Computed values

Formula & Case & Method & Remark & Result \\
\hline
reaction H2* + Cl* → HCl* + H* on Al/Ir-terminated IrAl(110) & - & r2SCAN+rVV10//rev-vdW-DF2 & not checked against measurements & ΔE_rxn (species adsorbed separately) 0.14 eV \\
acac_ad + NH3_ad → Hacac_ad + NH2_ad on the (211) surface of Rh & Hacac: acetylacetone (enol), acac: acetylacetonate & rev-vdW-DF2 & not checked against measurements & ΔE_rxn (species adsorbed separately) -0.10 eV \\
splitting of surface-bound NO into adsorbed nitrogen and oxygen atoms on Mo(111) & - & rev-vdW-DF2 & not checked against measurements & ΔE_rxn (species adsorbed separately) -2.73 eV \\
amorphous Si3N4, surface groups: 4.3 NH2/nm² + 4.3 NH/nm² & reaction N-H* + AlCl3 → N-AlCl2* + HCl, 1.16 nm² cell & ωB97M-V//r2SCAN+rVV10 & not checked against measurements; its edge-sharing tetrahedra may be unusually reactive; one patch of a glass that a learned potential made; the adsorbed by-product has given its proton to another atom; the slab has a lower form & reaction energy to the adsorbed products, relative to the separated reactants -1.85 eV; E_des of the gaseous product 0.81 eV \\